First-principles data

DFT-PBE predicts that Mg2SiGeO6 (R3, No. 146) (remark: doubtful: it includes the strain energy of another functional's geometry) has an energy of mixing ΔE_mix (reference states: MgSiO3 and MgGeO3, both in space group R-3) of 6.196 meV per atom.